Simulation summary

hydroxylated α-Al2O3(0001), with 15.3 bridging OH per nm², N atom (in C4H13AlN; bonded to 3 C and Al) of the adsorbed product of the step O-H* + AlH3(NEtMe2) → O-AlH2(NEtMe2)* + H2, coverage 0.73 per nm² by r²SCAN+rVV10 (remark: the product may have lower forms) => length of the shortest nitrogen–carbon bond 1.47 Å, largest bond length d(N–C) 1.49 Å, d(N–Al) 2.18 Å, height along the surface normal, measured from the adsorbate-free slab's topmost heavy atom 3.1 Å
amorphous ternary oxide containing indium and zinc in a mole ratio of 1 to 2, 19 non-hydroxyl O atoms (those within 4 Å of the defect) at an O vacancy holding two H (charge +2; as one H on metal and a hydroxyl; the missing O was bonded to 1 In and 3 Zn; nearest metals Zn at 1.7 Å, In at 1.9 Å, Zn at 2.2 Å, Zn at 2.7 Å and In at 3.3 Å) by r2SCAN (remark: not checked against measurements; a learned potential made the glass; without the cell's charged background, about 0.2 eV higher per unit of positive charge) => initial-state contribution to the mean oxygen 1s binding-energy shift from the same atoms in the absence of the defect 0.15 eV
ZrSiO<sub>4</sub> (amorphous), reaction Si-O + NH3 → Si-NH2 + H-O of one molecule with one Si-O bond, lowest among the bonds of this kind examined by rev-vdW-DF2 on r²SCAN+rVV10 geometries (remark: the same calculation in r2SCAN+rVV10 missed its lab check on reaction energies; a learned potential made the glass; the search is unsure in glasses with a metal) => ΔE<sub>r</sub> with respect to the isolated gas molecule and the empty glass host (exothermic if < 0) -0.95 eV
an extra Rh atom in amorphous SrTiO3, charge -1, Fermi level at mid-gap, mean over cells' lowest sites by r2SCAN (remark: not checked against measurements; a learned potential made the glass) => insertion energy relative to bulk Rh 3.20 eV, solution energy relative to a free rhodium atom -2.21 eV
gas-phase dissociation ScCp2(SH)⁺ → ScCp2 + SH⁺ by ωB97M-V//ωB97X-D3(BJ) (remark: not checked against measurements) => E<sub>diss</sub> at 0 K 6.27 eV
IrSi (iridium silicide) in Pnma, no. 62, (100) surface, MnP structure type, b < a < c setting, 16.6 Å thick slab, 1×1 relaxation cell, cut across an interplanar spacing of 0.76 Å, both faces Si-terminated, for the Ir atom 0.81 Å beneath the outermost atom by r2SCAN => outward displacement from the ideal bulk position -0.03 Å, in-plane displacement from the bulk position 0.08 Å, Bader effective charge Q -1.35 e, d<sub>min</sub>(Ir-Si) 2.345 Å
F-43m GaSb host with boron incorporated at 3.12% of the gallium lattice positions (5.5×10²⁰ cm⁻³), ordered neutral dopants, r2SCAN+rVV10 lattice parameters of the pristine host, spin-orbit coupling neglected by TASK on r²SCAN geometries (remark: not checked against measurements) => undoped-host L-valley offset E<sub>L</sub> − E<sub>c</sub> 0.225 eV, change from undoped to doped in the band-edge-referenced energy of the L conduction valley 0.030 eV, Δ-valley energy at 0.81 Γ–X relative to the CBM (undoped) 0.684 eV, doping-induced change in the Δ-valley energy (k = 0.81 ΓX) relative to the conduction band edge 0.058 eV
α-cristobalite SiO<sub>2</sub>(101) with a single-silanol density of 4.9 nm⁻², reaction O-H* + Si3H8 → O-SiH2(SiH3)* + SiH4 (first ligand exchange), slab area 1.63 nm² per cell by HSE06-D3(BJ)//r²SCAN+rVV10 with a ωB97M-V cluster correction (remark: r2SCAN+rVV10 missed its lab check on barriers) => E(TS) − E(adsorbed reactants) 1.84 eV, ΔE<sub>TS</sub> (vs. separated reactants) 1.26 eV, reverse activation energy relative to the adsorbed products 2.70 eV, overall energy barrier including desorption (largest rise from any state to a subsequent one) 1.84 eV